Simulation summary

We ran ωB97M-V//ωB97X-D3(BJ) on the gas-phase dissociation of the loosely bound CHF2CHF⁻ complex into C2HF3⁻ and H (parent molecule: 1,2,2-trifluoroethyl radical) (remark: not checked against measurements) and found that its reaction energy for dissociation at 0 K is 4.29 eV.

We ran r2SCAN+rVV10 on the reaction MoOF3* + H2 → MoHF3(OH)* on β-Si3N4(0001) with 6.0 OH and 6.0 NH per nm², carrying the product of O-H* + MoOF4 → O-MoOF3* + HF (1.50 nm² periodic slab model) (remark: the precursor's own reaction is doubtful; the slab has a lower form) and found that its dTS(H–O) of the bond formed in the reaction is 1.14 angstrom, its dTS(Mo–H) of the bond formed in the reaction is 1.87 angstrom, its H-H distance at the transition state, for a bond that the reaction breaks is 1.22 angstrom and its lower limit of the transition-state imaginary frequency is 1315 1/cm.

We ran r2SCAN+rVV10 on polar orthorhombic (Pca21) HfO2 with Lu on 18.8% of the cation sites and compensating vacancies on 4.69% of the O sites (stress-free, one quasi-random Hf26Lu6O61 cell) (remark: not checked against measurements; the polar phase is strongly distorted; a more distorted form of the stress-free polar phase is lower) and found that its a-axis lattice constant is 5.193 angstrom, its b is 5.068 angstrom and its unit-cell edge c is 5.114 angstrom.

We ran r2SCAN on TaN (tantalum nitride) [Fm-3m] (under [110] uniaxial tensile stress) (remark: in r2SCAN the structure is unstable, or nearly so, even before it's strained) and found that its shortest Ta–N bond length at peak stress among bonds present in the unstrained crystal is 2.18 angstrom and its maximum Ta–N bond length at peak stress (bonds as defined in the unstrained crystal) is 2.23 angstrom.

We ran r2SCAN on HSE06 geometries on a missing Y atom in cubic yttrium oxide [Ia-3] (charge +1, spin 1, on the Y site with 6 O at a mean 2.28 Å, about C1 symmetry, nucleus: Y with 6 O at 2.23 to 2.32 Å, 2.28 Å from the atom with the most spin) (remark: the state is in doubt) and found that its N↑ − N↓ in the atom's Voronoi cell is -0.004 electrons.

When the gas-phase dissociation CHF2CHF → CHF=CHF + F (parent molecule: 1,2,2-trifluoroethyl radical) is calculated with CCSD(T)//ωB97X-D3(BJ) (remark: not checked against measurements), the bond strength (BDE, 0 K) is 2.35 eV.

We ran LDA on tetragonal (P42/nmc) Hf0.5Zr0.5O2 with Ce on 6.25% of the cation sites (stress-free, one quasi-random Hf15Zr15Ce2O64 cell) (remark: not checked against measurements) and found that its direction-averaged optical permittivity is 5.59.

When Si substituting for Al at the Σ5 (210)[001] symmetric tilt grain boundary in CsCl-type RuAl (one solute atom per 1.19 nm²) is calculated with PBEsol (remark: not checked against measurements), the lowest segregation energy, referenced to a substitutional site in bulk RuAl (negative values favour segregation) is -0.33 eV.

When Si-N bond scission by aqueous HCl in Si(NH2)2F-NHSiH3 (a model cluster for Si3N4) (extra explicit H2O: 3, etchant: 1 mol/L, preassociated, mechanism: associative) is calculated with ωB97M-V/SMD//B3LYP-D4 (remark: this method missed its lab check), the relative electronic energy of the pre-reactive complex (separated reactants set to zero) is -73.0 kJ/mol, the electronic energy of transition state 1 (silicon–oxygen bond formation) referenced to the infinitely separated reactants is -61.5 kJ/mol, the ΔE_elec of the first intermediate (adduct) vs. separated reactants is -97.7 kJ/mol, the electronic energy of the hydrogen-transfer transition state (TS2) referenced to the infinitely separated reactants is -67.3 kJ/mol, the electronic energy change on forming the second intermediate (an adduct) from the isolated reactants is -101.2 kJ/mol and the ΔEel of the H-transfer transition state TS3 vs. separated reactants is -92.7 kJ/mol.

When gaseous Co(C2H4) (name: (ethylene)cobalt) is calculated with ωB97M-V without VV10//ωB97X-D3(BJ) (remark: a ground state's spin is unsure; spin-contaminated), the electric dipole moment is 0.80 D.

When a Ga atom (bonded to 6 O; 3.52 Å from the defect) at interstitial H (charge -1; as H on metal; nearest metals Ga at 1.6 Å, In at 2.5 Å, Ga at 3.0 Å, Ga at 3.2 Å and Ga at 3.5 Å) in amorphous indium-gallium oxide (1:5 In:Ga) is calculated with r2SCAN (remark: not checked against measurements; a learned potential made the glass; usually not the lowest form at this charge; without the cell's charged background, about 0.2 eV higher per unit of positive charge; with the core hole its sign may differ), the ΔEB(Ga 1s, initial state) with respect to the pristine-film Ga average is -0.16 eV and the change in the atom's initial-state Ga 1s binding energy on introducing the defect is -0.02 eV.

When the F-43m SiGe host with thallium incorporated at 1.56% of the germanium lattice positions (3.7×10²⁰ cm⁻³) (ordered alloy phase, neutral dopant superlattice, r2SCAN cell parameters of the undoped host, -43m symmetry at the dopant) is calculated with r2SCAN (remark: not checked against measurements), the mean Tl nearest-neighbour bond length is 2.527 angstrom, the displacement of the Tl atom from its ideal lattice site is 0.00 angstrom and the mean radius R1 of the replaced atom's first coordination shell in the dopant-free host is 2.402 angstrom.

When the aqueous cleavage of the Ge-Ge bond of GeH2F-GeH3 (a cluster model of germanium) by OH⁻ (3 further explicit waters, etchant at 1 mol/L, associative path) is calculated with ωB97M-V/C-PCM//B3LYP-D4 (remark: this method missed its lab check; no saddle was found, so a constrained structure stands in for it; in ωB97M-V/SMD it lies below a neighboring minimum, so is no barrier from that side), the ΔG‡(TS1) vs. separated reactants (Ge–O formation, 25 °C) is 32.6 kJ/mol.

We ran rev-vdW-DF2 on Ta in place of one Mo atom 2.4 Å below the Si-terminated hexagonal MoSi2(10-11) surface and found that its Ta height above the topmost atoms of the clean surface is -2.31 angstrom, its Ta displacement from the ideal lattice site is 0.06 angstrom, its nearest-neighbor Ta–Si distance is 2.54 angstrom, its Bader charge on Ta is 0.81 e and its max. host atom displacement is 0.10 angstrom.

We ran r2SCAN on r2SCAN+rVV10 geometries on an O atom (bonded to C, and to Al of the surface) of intact adsorbed acetic acid on bare (0001) surface of α-Al2O3 (coverage 0.73 × 10¹⁴ cm⁻²) (remark: at best metastable, as a reacted form is lower; less sure, as electrons probably drifted into a level that the hole pulls down) and found that its QTAIM charge of O in the presence of the core hole, including the hole's charge is -0.76 e and its number of electrons gained by the adsorbate on core-hole formation from Bader analysis, which overestimates the charge transfer is 0.23.

When Ni incorporated on the La sublattice in hexagonal lanthanum oxide [P-3m1] (most stable configuration of each charge state) is calculated with DD-r2SCAN (remark: not checked against measurements), the transition level ε(-/2-) measured from the VBM is 4.46 eV, the dε(-1/-2)/dP, referenced to the VBM is 36 meV/GPa and the pressure derivative of the (-1/-2) level depth below the conduction-band minimum is -33 meV/GPa.

When a Zn atom (bonded to 4 O at 1.95 to 2.27 Å) in amorphous indium-zinc oxide (1:1 In:Zn) (pristine structure from quench run 4) is calculated with r2SCAN (remark: such values missed their lab check; a learned potential made the glass), the C_Q(⁶⁷Zn) is 27.1 MHz and the EFG asymmetry parameter η is 0.42.

When thermal ALD of Mo on Mo(111) from Mo((CH3)3CN)2(N(CH3)2)2, then O2, then H2 (doses: 10 Pa for 2 s then 100 Pa for 10 s then 100 Pa for 10 s, with 5 s purges) is calculated with a mean-field microkinetic model on optB88-vdW//rev-vdW-DF2 (worse than guessing on published processes) (remark: this model missed its lab check; the model has no sink for the precursor's carbon, so any that stays limits growth; no sign that the precursor is stable; saturation is unsure, as dense layers rebuild the surface), the upper temperature limit of the ALD window (scanned from 50 to 400 °C) is 400 °C.

When an N vacancy in the interfacial region of pseudomorphic Al0.25Ga0.75N on GaN(0001) (0.9 Å into GaN from interface 2, N-face GaN (000-1) / Al0.25Ga0.75N, mixed 1 Al, 3 Ga coordination) is calculated with HISS (remark: one site in one model; the same calculation in HSE06 missed its lab check), the thermodynamic charge transition level ε(+3/+1) referenced to the GaN valence band maximum is 0.95 eV, the thermodynamic charge transition level ε(+1/0) referenced to the GaN valence band maximum is 3.68 eV and the thermodynamic charge transition level ε(0/-1) referenced to the GaN valence band maximum is 3.85 eV.

We ran rev-vdW-DF2 on the transition state for diffusion of F into the Si-terminated C54-TiSi2(111) surface (axes a < b < c, the most weakly bound atom of an adsorbed layer of 4.4 F atoms/nm² (3 per cell), with the others left on the surface, between its most stable site on the surface and that up to 2.15 Å deep) (remark: the clean surface is partly reconstructed; the saddle leads to a state with another adatom moved) and found that its F height above the topmost atoms of the clean surface is -1.71 angstrom, its nearest-neighbor F–Ti distance is 1.98 angstrom, its nearest-neighbor F–Si distance is 1.99 angstrom, its r(F···F) to the closest other F in the layer is 4.49 angstrom and its Bader charge on F is -0.90 e.

We ran B2GP-PLYP-D3(BJ)//ωB97X-D3(BJ) on the gas-phase dissociative ionization e⁻ + WO2Et2 → W(O)Et2⁺ (rearranged) + O + 2 e⁻ (remark: not checked against measurements) and found that its 0 K thermochemical threshold energy is 14.22 eV.

We ran harmonic transition-state theory on rev-vdW-DF2 on CH2CH(a) → CH2C(a) + H(a) on CoSi2(110)-Co/Si (remark: this method missed its lab check on barriers) and found that its log10(kf/s⁻¹) at 200 °C is 1.6, its log10(kf/s⁻¹) at 300 °C is 3.8, its log10(kf/s⁻¹) at 400 °C is 5.4 and its log10 of the reverse reaction rate per site in s⁻¹ at unit coverages and 300 °C is 9.2.

When the reaction Ti(N(CH3)2)3(Cp)* → Ti(N(CH3)2)3* + (Cp)* on Al-terminated γ-TiAl(110) is calculated with harmonic transition-state theory on optB88-vdW//rev-vdW-DF2 (remark: the same calculation in rev-vdW-DF2 missed its lab check on barriers; no saddle, and the path may rise further), the log10(kf/s⁻¹) at 200 °C is 5.9, the log10(kf/s⁻¹) at 300 °C is 7.0, the log10(kf/s⁻¹) at 400 °C is 7.8, the log10 of the reverse reaction rate per site in s⁻¹ at unit coverages and 300 °C is -1.9 and the log10 of the reaction probability per gas-surface collision at 300 °C is -3.6.

When a Cl atom (bonded to In; accepting an H bond from O) of intact adsorbed InCl3 on amorphous SiO2 bearing 4.1 OH groups per square nanometer (coverage 0.69 × 10¹⁴ cm⁻²) is calculated with PBEsol ΔSCF on r2SCAN+rVV10 geometries (remark: its lab check passed, but had no case like this; one small patch, and a learned potential made the glass; the surface is metastable, as it has a lower form), the Cl 2p3/2 core ionization energy (relative to the vacuum level of the surface with no adsorbate, calibrated using one experimental peak) is 204.96 eV.